First-principles data

Within PBEsol ΔSCF on r2SCAN+rVV10 geometries, a surface O atom (bonded to Si, and to Hf of the adsorbate; 0.5 Å below the adsorbate-free surface's top heavy atom; one of 2 alike) beside the adsorbed product of the step O-H* + O-HfCl3* → (O)2HfCl2* + HCl (earlier: HfCl4 binds at O-H and loses Cl as HCl) on amorphous SiO2 bearing 4.1 OH groups per square nanometer (adsorbed at an areal density of 0.69/nm²) (remark: its lab check passed, but had no case like this; one small patch, and a learned potential made the glass; the surface is metastable, as it has a lower form; the product may have lower forms) is found to have a core-level O 1s binding energy (from the vacuum level of the adsorbate-free surface, calibrated to one measured line) of 537.61 eV and a core-level O 1s binding-energy shift (relative to the substrate's own line) of -0.55 eV.